harmonic transition-state theory on rev-vdW-DF2 gives the reaction CH3CH(CH3)OH* → CH3CH(CH3)O* + H* on Ir(111) precovered with 1.9 hfac per nm² (1.61 nm² cell, hfac: hexafluoroacetylacetonate) (remark: this method missed its lab check on clean surfaces' barriers; any barrier to entering the layer is left out; may be too fast, as any rise to the separated fragments isn't counted) a log10 of the reaction probability per collision from the gas (300 °C, if the layer doesn't block it) of -2.4.